DFT results

Zr2TiN2 [C2/m], (010) surface, 4.6 Å film / PBEsol / surface energy 1.7 J/m²
Ni2Si2Y3(100) slab [Immm, #71], d_slab = 6.0 Å / HSE06 (remark: doubtful: it includes the strain energy of another functional's geometry) / surface energy 1.5 J/m²
ZnO [I4/m], (110) surface, 17.4 Å film / SevenNet-0 (machine-learned potential) / surface energy 0.4 J/m²
Hg3Se4Zn(100) slab [I-42m, #121], d_slab = 6.0 Å / PET-MAD-S 1.6 (machine-learned potential) / surface energy 0.5 J/m²
LaYAgZn [F-43m], (110) surface, 15.5 Å film / LDA (remark: doubtful: it includes the strain energy of another functional's geometry) / surface energy 1.0 J/m²
CoPdNi3 [Cm], (010) surface, 3.8 Å film / EAM (force field) / surface energy 2.0 J/m²
AgCu3 [P4/nmm], (001) surface, 13.7 Å film / PBEsol / surface energy 1.1 J/m²
InS2Te(10-10) slab [R-3m, #166], d_slab = 10.9 Å / SevenNet-l3i5 (machine-learned potential) / surface energy 0.2 J/m²
MAX-phase AlCHf2(10-10) slab, d_slab = 14.0 Å / PET-MAD-S 1.6 (machine-learned potential) / surface energy 2.7 J/m²
AlScTiZr(100) slab [P4/nmm, #129], d_slab = 4.2 Å / HSE06 (remark: doubtful: it includes the strain energy of another functional's geometry) / surface energy 1.5 J/m²
LaO6PtSb(11-20) slab [P312, #149], d_slab = 10.5 Å / r²SCAN / surface energy 1.6 J/m²
NiAs-type ScTe(11-20) slab [P63/mmc, #194], d_slab = 6.1 Å / PBEsol / surface energy 0.9 J/m²